Zr5FePt2 (Pbam, #55), (100) facet, slab thickness = 10.7 Å by PBEsol -> surface energy σ 1.61 J/m2
Mg2GaAl2 (P2/m, #10), (001) facet, slab thickness = 20.7 Å by MS-B86bl -> mean density of states in a window of roughly ±0.2 eV centred on EF 0.418 states/eV per atom
samarium oxybromide (SmOBr) (P4/nmm, #129), (100) facet, slab thickness = 3.9 Å by r2SCAN -> surface energy σ 0.41 J/m2
TlAlI4 (P2_1/c, #14), neutral V_I center (site 1 of 4), 24-atom simulation cell by PBEsol -> net magnetic moment of the simulation cell (spin only) 1 μ_B, largest local spin magnetic moment μ_spin 0.286 μ_B
BaRh2Zn (R3m, #160), (11-20) facet, slab thickness = 6.6 Å by HISS+SOC (remark: doubtful: it includes the strain energy of another functional's geometry) -> surface energy σ 1.12 J/m2
HgZn4S4Se (Imm2) by PET-OMat-S (machine-learned potential) -> min. optical phonon freq. at Γ (imag. as negative) 30.10 1/cm
ordered Mo0.5W0.5Ru3Ge4 (R3, #146) by r2SCAN -> mean density of states in a window of roughly ±0.4 eV centred on EF 0.561 states/eV per atom, mixing enthalpy with respect to R3 WRu3Ge4 and R3 MoRu3Ge4 -2.910 meV/atom
Y3ScAl2In2N8 (P2/m) by PBEsol -> volumetric mass density 6.082 g/cc, average nearest-neighbour interatomic distance 2.234 Å, lattice parameter a 5.505 Å, b lattice parameter 3.287 Å, c 10.80 Å, lattice parameter β (conventional cell) 98.91 degrees
Hf2TiS2Se4 (P-3m1, #164) by MS-B86bl -> mean density of states in a window of roughly ±0.4 eV centred on EF 0.225 states/eV per atom
rhombohedral chromium trichloride, freestanding sheet, thickness 1 layer by mBEEF -> EA 5.10 eV
Cs2TcBr6, (110) thin film, approximately 11 Å thick, indexed in the unit cell of the ordered structure by HSE03 (remark: doubtful: the run may have ended in a false, metastable or unconverged electronic or spin state) -> calculated band-gap energy 0.00 eV
Pb2SeTe (I41/amd) by PBEsol -> onset of the high-absorption region (α ≥ 10/μm) 1.150 eV, R(589 nm) 69.45 %, optical constant n at 589 nm 5.706, optical constant k at λ = 589 nm 5.453, optical constant n at 193 nm 1.427, optical constant k at λ = 193 nm 1.616
Hf3S2SeTe3 (R3, #146), freestanding sheet, thickness 1 layer by HSE06+D3(BJ) -> calculated direct band gap 1.265 eV
SrPb2V2O8 (R-3m, #166) by GAM -> E_f -1.95 eV per atom
TlCl (Fm-3m), (001) surface, 15.8 Å film by GW (G₀W₀@r2SCAN) -> calculated band-gap energy 4.54 eV [experimental value: bulk TlCl (cubic, Pm-3m): band gap = 3.2 eV]
BaCu2S2 (Pnma, #62), (001) facet, slab thickness = 20.4 Å by r2SCAN+D4 -> ionization potential (IP) 2.82 eV